Simulation summary

At the r2SCAN level, HfLaO₆Ta (P3̄1c, No. 163) shows an optical dielectric constant of 4.12, an ionic permittivity of 20.5, a n of 2.03, a refractive index anisotropy (Δn) of 0.157, a normal-incidence reflectivity from ε∞ of 0.115 and an electronic polarizability αe of 15.7 Å³ per formula unit.
At the r2SCAN level, BaBeNd₂O₅ (P2₁/c, No. 14) shows an optical dielectric constant of 4.32, an ionic permittivity of 14.3, a n of 2.08, a refractive index anisotropy (Δn) of 0.032, a normal-incidence reflectivity from ε∞ of 0.123 and an electronic polarizability αe of 15.2 Å³ per formula unit.
According to HSE06, O₉Sb₂Sr₃Zn (P3̄m1, No. 164) has an optical dielectric constant of 3.79, a n of 1.95, a refractive index anisotropy (Δn) of 0.016, a normal-incidence reflectivity from ε∞ of 0.103 and an electronic polarizability αe of 22.1 Å³ per formula unit.
According to HSE06, InAlS3 (Cmc21) has an optical dielectric constant of 5.80, a n of 2.41, a refractive index anisotropy (Δn) of 0.386, a normal-incidence reflectivity from ε∞ of 0.171 and an electronic polarizability αe of 15.4 Å³ per formula unit.
At the r2SCAN level, AlCsF₄ (P6̄2m, No. 189) shows an optical dielectric constant of 2.08, an ionic permittivity of 4.01, a n of 1.44, a refractive index anisotropy (Δn) of 0.023, a normal-incidence reflectivity from ε∞ of 0.033 and an electronic polarizability αe of 6.08 Å³ per formula unit.
At the r2SCAN level, cubic double perovskite GaO₆SbSr₂ (remark: has imaginary modes) shows an optical dielectric constant of 3.93, a n of 1.98, a refractive index anisotropy (Δn) of 0.000, a normal-incidence reflectivity from ε∞ of 0.109, an electronic polarizability αe of 14.4 Å³ per formula unit and a highest LO frequency of the IR-active modes of 778 cm⁻¹.
At the HSE06 level, orthorhombic Br₅PbTl₃ shows an optical dielectric constant of 5.11, a n of 2.26, a refractive index anisotropy (Δn) of 0.019, a normal-incidence reflectivity from ε∞ of 0.149 and an electronic polarizability αe of 40.1 Å³ per formula unit.
At the r²SCAN and r²SCAN+rVV10 level, GeTe₄Zr (Cmc2₁, No. 36) shows an optical dielectric constant of 13.5, an ionic permittivity of 3.18, a n of 3.67, a refractive index anisotropy (Δn) of 0.785, a normal-incidence reflectivity from ε∞ of 0.327 and an electronic polarizability αe of 34.6 Å³ per formula unit.
According to r2SCAN, GeO₈P₂Sn (C2/m, No. 12) (remark: has imaginary modes) has an optical dielectric constant of 3.43, a n of 1.85, a refractive index anisotropy (Δn) of 0.057, a normal-incidence reflectivity from ε∞ of 0.089, an electronic polarizability αe of 15.7 Å³ per formula unit and a highest LO frequency of the IR-active modes of 1202 cm⁻¹.
According to HSE06, Ba₃IrO₆Sc (R3̄c, No. 167) has an optical dielectric constant of 4.49, a n of 2.12, a refractive index anisotropy (Δn) of 0.148, a normal-incidence reflectivity from ε∞ of 0.129 and an electronic polarizability αe of 21.8 Å³ per formula unit.
At the r²SCAN and r²SCAN+rVV10 level, beta-GeS₂ (P2₁/c, No. 14) shows an optical dielectric constant of 4.61, an ionic permittivity of 1.85, a n of 2.15, a refractive index anisotropy (Δn) of 0.319, a normal-incidence reflectivity from ε∞ of 0.133 and an electronic polarizability αe of 10.1 Å³ per formula unit. Measurements on GeS2 (amorphous) find a refractive index of 2.2 (at 589 nm).
According to r2SCAN, scheelite-type IKO₄ has an optical dielectric constant of 2.64, an ionic permittivity of 3.09, a n of 1.63, a refractive index anisotropy (Δn) of 0.032, a normal-incidence reflectivity from ε∞ of 0.057 and an electronic polarizability αe of 8.71 Å³ per formula unit. When it is measured, the refractive index is 1.6205 (tetragonal, at 589 nm).
According to r²SCAN and r²SCAN+rVV10, Ca₂SeTe (R3̄m, No. 166) has an optical dielectric constant of 5.59, an ionic permittivity of 5.59, a n of 2.37, a refractive index anisotropy (Δn) of 0.012, a normal-incidence reflectivity from ε∞ of 0.165 and an electronic polarizability αe of 16.6 Å³ per formula unit.
According to r²SCAN+U and HSE06, F₉FeGa₂ (P3̄m1, No. 164) has an optical dielectric constant of 2.12, an ionic permittivity of 4.41, a n of 1.46, a refractive index anisotropy (Δn) of 0.002, a normal-incidence reflectivity from ε∞ of 0.035 and an electronic polarizability αe of 10.7 Å³ per formula unit.
According to r²SCAN and PBEsol, Gd₄O₄Se₄Ti (C2/m, No. 12) (remark: has imaginary modes) has an optical dielectric constant of 9.98, a n of 3.16, a refractive index anisotropy (Δn) of 1.174, a normal-incidence reflectivity from ε∞ of 0.270, an electronic polarizability αe of 45.8 Å³ per formula unit and a highest LO frequency of the IR-active modes of 616 cm⁻¹.
At the HSE06 level, Gd2Mo3O12 (P-421m) shows an optical dielectric constant of 3.13, a n of 1.77, a refractive index anisotropy (Δn) of 0.046, a normal-incidence reflectivity from ε∞ of 0.077 and an electronic polarizability αe of 29.3 Å³ per formula unit. When Gd2Mo3O12 (orthorhombic, Pba2) is measured, the refractive index is 1.8762 (single crystal, at 457.9 nm, middle principal value).